compound  symmetry  system  theory  remark  result  experiment
HfV4N5  I4/m, tetragonal  -  LAK  -  volume 9.7 Å³ per atom  -
La6AlSn  P4/mmm, tetragonal  -  r2SCAN  -  volume 31.6 Å³ per atom  -
Ca2NI  R-3m, rhombohedral  -  PBEsol+D3(BJ)  -  volume 21.2 Å³ per atom  -
AlSb  F-43m  at 3 GPa  PBE0@PBE  -  computed smallest direct gap 3.260 eV  AlSb (zincblende, F-43m) at ambient pressure: smallest direct gap = 2.22 eV (298 K, electroreflectance)
SnGeSi14  P-42m, tetragonal  -  PBEsol  -  volume 21.0 Å³ per atom  -
InGaN2  F-43m, cubic  -  PBEsol+D3(BJ)  doubtful: it includes the strain energy of another functional's geometry  energy of formation -0.25 eV per atom  -
Ba2SbTaO6  Fm-3m  -  TPSS  -  energy of formation -2.58 eV per atom  -
MgZnO2  P4/mmm, tetragonal  biaxially strained by -2.25% in the (100) plane  rigid-ion Morse (force field)  -  energy relative to the unstrained cell 11.11 meV/atom; mean in-plane stress, positive in tension -8.785 GPa  -
K2VCS  P-6m2, hexagonal  -  LDA  -  net moment 0.28 μB per atom  -
MgHgS2  R3m  +3% biaxial strain in the (0001) plane  HSE06@PBE  -  computed smallest direct gap 1.544 eV  -
ZnCdIn4Se8  C2, monoclinic  ε_[001] = +0.5%, uniaxial  r2SCAN  -  hole mass (harmonic mean over directions) 0.345 m_e; energy relative to the unstrained cell 0.090 meV/atom; uniaxial stress, positive in tension 0.234 GPa  -
Sc4Ni3O6F6  I-43m, cubic  -  PBE+U  -  net moment 0.10 μB per atom  -
In5AlP6  Immm, orthorhombic  -  PBE  -  energy of formation 0.21 eV per atom  -
Ti3ReS7Te  P3m1, trigonal  constrained to the Mo3ReS7Te lattice  PBEsol  -  density of states within about 0.4 eV of the Fermi level 0.462 states/eV per atom  -
K4ZnBiAs  R3m  -  PET-OMAD-S (machine-learned potential)  -  energy of formation -0.38 eV per atom  -
ZrCd2  Fd-3m, cubic  -  LAK  -  density of states within about 0.2 eV of the Fermi level 1.159 states/eV per atom  -
MnFe2Co9  P4/mmm  -  MACE-MPA-0 (machine-learned potential)  -  shear modulus (Hill average) 58.84 GPa; Young's modulus (Hill average) 155.5 GPa; elastic constant C11 178.6 GPa; elastic constant C12 125.4 GPa; elastic constant C13 131.9 GPa; elastic constant C33 170.1 GPa  -
BiAlO3  R3m, rhombohedral  -  PBE  doubtful: it includes the strain energy of another functional's geometry  energy relative to the R3c structure 7.34 meV/atom  -
ZrTi3O8  Cmmm  -2.4% biaxial strain in the (010) plane  PET-OMat-S (machine-learned potential)  -  energy relative to the unstrained cell 24.68 meV/atom; mean in-plane stress, positive in tension -15.42 GPa  -
SnGe5Te6  Pm, monoclinic  -  PBEsol  doubtful: the gap is so narrow that the bands may be inverted  hole mass (harmonic mean over directions) 0.069 m_e  -
Li3Cl2Br  P-6m2, hexagonal  -  revPBE+D3(BJ)  -  energy of formation -1.92 eV per atom  -
LiAuS2  Pnnm, orthorhombic  -  MACE-MPA-0 (machine-learned potential)  -  lowest optical phonon at the zone centre (negative if imaginary) -50.99 cm⁻¹  -
MnP2GeTe6  -  sheet  PBE  -  computed band gap 0.00 eV  -
RbScO2  P6_3/mmc, hexagonal  biaxially strained by -4.5% in the (0001) plane, cell otherwise fixed  r2SCAN  -  hole mass (harmonic mean over directions) 1.267 m_e; energy relative to the unstrained cell 60.58 meV/atom; mean in-plane stress, positive in tension -16.29 GPa  -
CdMg4S5  R3m, rhombohedral  -  PBEsol  -  volume 23.0 Å³ per atom  -
LiVO2  I4_1/amd, tetragonal  ε_[110] = +1.2%, uniaxial  PBE  -  mean transverse strain -0.337 %  -
YScSi2O7  C2, monoclinic  biaxially strained by +1% in the (010) plane  PBEsol  -  energy relative to the unstrained cell 1.923 meV/atom; mean in-plane stress, positive in tension 2.583 GPa  -
VOCl  -  isolated sheet, -2% equibiaxial in-plane strain  PBEsol  -  density of states within about 0.2 eV of the Fermi level 0.934 states/eV per atom; spin polarisation near the Fermi level 100 %; largest spin moment on one atom 1.850 μB; energy relative to the unstrained cell 8.307 meV/atom; mean in-plane stress, positive in tension -2.429 N/m  -
HgZnTe2  P3m1, trigonal  -  SevenNet-l3i5 (machine-learned potential)  -  volume 33.2 Å³ per atom  -
wurtzite ZnSe  P63mc  +3% biaxial strain in the (0001) plane  PBE  -  energy relative to the unstrained cell 12.87 meV/atom; mean in-plane stress, positive in tension 3.183 GPa  -
Li3Te4TaO12  P1, triclinic  biaxially strained by -2.25% in the (001) plane, cell otherwise fixed  SevenNet-0 (machine-learned potential)  -  energy relative to the unstrained cell 2.541 meV/atom; mean in-plane stress, positive in tension -1.307 GPa  -
InGa2N3  P3m1, trigonal  ε_[1-100] = +2.4%, uniaxial  PBEsol  -  mean electron mass 0.07 electron masses  -